DFT results

gaseous BMe2(AsH3)⁻, singlet, rearranged, anion of: (arsine)dimethylboron by ωB97X-D3(BJ) → net atomic charge of boron in the Hirshfeld scheme -0.09 e
SiCl(CH3)2* → Si(CH3)2* + Cl* on Ru(0001) by harmonic transition-state theory on r²SCAN+rVV10//rev-vdW-DF2 (remark: the same calculation in rev-vdW-DF2 missed its lab check on barriers) → log10 k_fwd (s⁻¹) at 200 °C 13.0, log10 k_fwd (s⁻¹) at 300 °C 13.0, log10 k_fwd (s⁻¹) at 400 °C 13.0, common logarithm of the rate constant of the back reaction in s⁻¹ per site, at 300 °C and unit coverages 6.1
a-In–Ga–Zn–O with cation ratio In:Ga:Zn = 4:1:1, Zn atom (bonded to 4 O; to 5 O without the defect; 3.49 Å from the defect) at interstitial H (charge -1; as H on metal; nearest metals In at 1.8 Å, In at 2.5 Å, In at 2.9 Å, Zn at 3.3 Å and Zn at 3.5 Å) by HSE06 on r²SCAN geometries (remark: such values missed their lab check; a learned potential made the glass; usually not the lowest form at this charge; includes a lasting rearrangement of the glass) → C_Q(⁶⁷Zn) -22.9 MHz
an isolated pair of neutral Xe and Tl atoms, lowest electronic state found, relative to the separate atoms by scalar-relativistic CCSD(T) (remark: not checked against measurements; lacks spin-orbit coupling, which matters here) → two-body interaction energy at 2 Å separation 10.03 eV, two-body interaction energy at 2.2 Å separation 5.321 eV, two-body interaction energy at 2.4 Å separation 2.814 eV, two-body interaction energy at 2.6 Å separation 1.458 eV, two-body interaction energy at 2.8 Å separation 0.722 eV, two-body interaction energy at 3 Å separation 0.328 eV
monoclinic gallium oxide, substitutional W on the Ga site (W_Ga), lowest-energy configuration for each charge state by DD-r²SCAN (remark: not checked against measurements) → lowest diagonal component of the elastic dipole tensor in its principal axes, for charge state +3 and a Fermi level at the valence band edge (positive if it swells the crystal) 4.1 eV, intermediate principal component of the defect elastic dipole in charge state +3, Fermi energy at the valence-band maximum, positive for a defect that expands the host 10.0 eV, largest principal elastic dipole component, q = +3, Fermi level referenced to and set at the VBM (positive sign for lattice dilation) 13.0 eV
acid dissociation [MgCl(H2O)5]⁺ ⇌ [MgCl(OH)(H2O)4] + H⁺ in water by ωB97M-V/C-PCM//B3LYP-D4 with no outer waters and a literature proton hydration energy (remark: the same calculation in ωB97M-V/SMD missed its lab check) → pKa value at 25 °C 12.6
Si0.5Ge0.5(100)-(2×1) with its dimer atoms each bearing one H, etch step (*Ge)(*GeH)(*Si)SiH + HF(g) → (*Ge)(*Si)SiHF + *GeH2 (HF breaking the Si-Ge dimer bond), initial Si site coordination: 1 H at 1.49 Å + 1 Si at 2.36 Å + 2 Ge at 2.40/2.45 Å, A_cell = 1.22 nm² by rev-vdW-DF2//r²SCAN+rVV10 (remark: r2SCAN+rVV10 missed its lab check on barriers; one random arrangement of the alloy) → barrier height measured from the adsorbed state 1.32 eV, transition-state energy relative to the separated reactants 1.13 eV, reverse barrier 2.20 eV, E_a,overall (largest rise from any state to a later one) 1.32 eV
P + Rb system (two neutral atoms in free space), lowest state found, E(AB) − E(A) − E(B) by scalar-relativistic LDA (remark: not checked against measurements) → two-body interaction energy at 1.8 Å separation 3.593 eV, two-body interaction energy at 2 Å separation 1.251 eV, two-body interaction energy at 2.2 Å separation 0.238 eV, two-body interaction energy at 2.4 Å separation -0.680 eV, two-body interaction energy at 2.6 Å separation -1.169 eV
Si-C bond-breaking step in wet etching of low-k SiCOH (modeled by the Si(OSiH3)2(OH)-CH3 cluster) by aqueous OH⁻, plus 3 explicit H2O, etchant conc. 1 M, proceeding associatively by ωB97M-V/SMD//B3LYP-D4 (remark: this method missed its lab check) → relative electronic energy of the pre-reactive complex (separated reactants set to zero) -83.2 kJ/mol, ΔE_el(separated reactants → TS1, Si–O formation + H transfer) -28.2 kJ/mol, E_el(adduct intermediate) − E_el(separated reactants) -64.6 kJ/mol, E_elec(TS2, Si–C breaking and H transfer) − E_elec(separated reactants) 58.6 kJ/mol, electronic energy change from the isolated reactants to the product complex -166.1 kJ/mol
amorphous In-Zn oxide (In:Zn = 1:3), Zn atom (neighbours O at 1.93, 1.95 and 1.97 Å; H at 1.61 Å; nearest metal Zn at 2.60 Å; 1.61 Å from the defect) at interstitial H (charge -1; as H on metal; nearest metals Zn at 1.6 Å, Zn at 1.9 Å, In at 2.7 Å, Zn at 2.9 Å and Zn at 2.9 Å) by LAK on r²SCAN geometries (remark: such values missed their lab check; a learned potential made the glass; usually not the lowest form at this charge; includes a lasting rearrangement of the glass) → C_Q(⁶⁷Zn) 17.8 MHz, electric field gradient asymmetry parameter 0.49
a-In–Ga–Zn–O with cation ratio In:Ga:Zn = 4:2:3, O atom (bonded to 2 In and 1 Zn; 3.81 Å from the defect) at interstitial H (charge -1; as a hydroxyl; nearest metals Zn at 2.3 Å, Ga at 2.5 Å, Zn at 2.6 Å, In at 2.8 Å and Zn at 2.9 Å) by HSE06 on r²SCAN geometries (remark: such values missed their lab check; a learned potential made the glass; it may ionize in a larger cell; metals trap two of the electrons, and in HSE06 such forms are almost never as stable as charge +1; includes a lasting rearrangement of the glass) → C_Q (e²qQ/h) of ¹⁷O 4.19 MHz
gaseous GeH3Me, name: methylgermane by binary-encounter-Bethe (BEB) theory on Hartree-Fock orbitals with an ωB97M-V threshold (remark: not checked against measurements) → σ_max (total electron-impact ionization) 7.57 Å², electron ionization (EI) cross-section peak energy 65 eV